{"formula": "carbon monofluoride (CF)", "sg": "P-3m1", "xc": "r2SCAN+rVV10", "crystal density [g/cm^3]": 3.20, "formation energy ΔEcp relative to the most competing phases [meV atom⁻¹]": 311, "atomisation energy per atom [eV atom⁻¹]": 5.26, "experiment": "CF (phase not stated): density 2.7 g/cm³"}
{"formula": "Cs3CoF5 (cesium cobalt fluoride)", "sg": "P-43m", "xc": "r²SCAN", "crystal density [g/cm^3]": 4.04, "formation energy ΔEcp relative to the most competing phases [meV atom⁻¹]": 69, "atomisation energy per atom [eV atom⁻¹]": 3.90}